{"compound": "CaF2", "space_group": "Fm-3m", "system": "interstitial Na", "method": "HSE06 hybrid DFT", "d_min(Na–F), q = +1 [Å]": 2.30, "d_min(Na–F), q = 0 [Å]": 2.29}
{"compound": "slab model of the orthorhombic Pca21 HfO2 (001) surface (free-standing, 6 cation layers)", "system": "polar axis c, with 1 × (Cl⁻ added on the positive face and H⁺ added on the negative face) per 26 Å² cell", "method": "LDA on r2SCAN+rVV10 geometries", "remark": "not checked against measurements", "surface energy σ (mean of both faces, relative to the crystal and free HCl at 0 K) [J/m²]": 1.29, "ΔE vs. bulk m-phase (P21/c) and free HCl at 0 K [meV per cation]": 401.4, "E_rel of the parent crystal (reference: bulk monoclinic P21/c) [meV per cation]": 48.6}
{"compound": "clean TiN(100)", "system": "reaction MoOCl4 → MoOCl3* + Cl* at a full inhibitor layer of butanethiol (bound by BuSH → C4H9S* + ½ H2; 5.6 per nm²), less one molecule per cell,, 1.78 nm² cell, gas at 10 Pa", "method": "transition-state theory on rev-vdW-DF2//r2SCAN+rVV10", "remark": "not checked against measurements; from a constrained structure, not a true saddle; other bonds change too; the inhibitors move aside, over an unknown barrier; the reference layer relaxed to a lower form; the top may be a constrained point on the way into the layer; with estimated vibrations", "log10 of the back-reaction rate constant in s⁻¹ at 400 °C": 8.9}
{"compound": "substitutional As on Si sites at the (011) twin boundary of MnP-type NiSi", "system": "one solute atom per 0.66 nm²", "method": "r2SCAN meta-GGA", "remark": "not checked against measurements", "Rice-Wang strengthening energy per solute atom (positive = strengthening, negative = embrittling), solute in its most stable site on either fracture surface [eV]": -1.32, "ΔW_sep per unit area with the solute on its preferred fracture surface, at the most stable site [J/m²]": -0.32, "free-surface segregation energy ΔE_seg^FS in NiSi, relative to the solute on a substitutional bulk site, for the most stable site on either fracture surface (negative = segregation favored) [eV]": -1.41}
{"compound": "Pca2₁ Hf0.5Zr0.5O2 with 6.25% Gd on cation sites, compensated by vacancies on 1.56% of O sites", "system": "(001) film at -3% biaxial strain, one quasi-random Hf15Zr15Gd2O63 cell, uniform polarization reversal with oxygen crossing the cation planes, through Pbcm", "method": "r2SCAN+rVV10", "average relative displacement of anions and cations on polarization reversal [Å]": 0.687, "effective anion charge averaged over the switching path [e]": -1.94}
{"compound": "CH3 adlayer on the Hf/N-terminated HfN(100) surface", "system": "1.03 nm² cell", "method": "rev-vdW-DF2", "remark": "not checked against measurements; the surface itself rearranges; a forced packing, past saturation; the program warned about an electronic state", "average chemisorption or physisorption energy per adsorbate at 12.7 per nm², negative if bound [eV]": -1.36}
{"compound": "non-crystalline SiO2 with 4.1 surface OH groups per square nanometer", "system": "reaction CH3O3S* + H2O → MeSO3H + OH* at a full inhibitor layer of methanesulfonic acid (bound by MeSO3H + OH* → CH3SO3* + H2O; 3.4 per nm²), 1.45 nm² cell, gas at 10 Pa", "method": "transition-state theory on HSE06-D3(BJ)//r2SCAN+rVV10", "remark": "r2SCAN+rVV10 missed its lab check on layers' densities and losses; one patch of a glass that a learned potential made; the loss may only thin the layer; the slab has a lower form", "log10 of the site-normalized net reaction rate in s⁻¹ at 150 °C, with competing channels neglected": -5.9, "log10 of the site-normalized net reaction rate in s⁻¹ at 250 °C, with competing channels neglected": -4.8, "log10 of the site-normalized net reaction rate in s⁻¹ at 350 °C, with competing channels neglected": -4.0, "log10 of the site-normalized net reaction rate in s⁻¹ at 450 °C, with competing channels neglected": -3.5}
{"compound": "gas-phase reaction IrCp(vtms)(CO) → IrCp(CO) + SiMe3(vinyl)", "system": "vtms: vinyltrimethylsilane", "method": "r2SCAN-D4//PBE0-D3(BJ)", "remark": "not checked against measurements; a ground state's spin is unsure", "bond dissociation enthalpy (BDE) at 298 K [kJ/mol]": 250.7}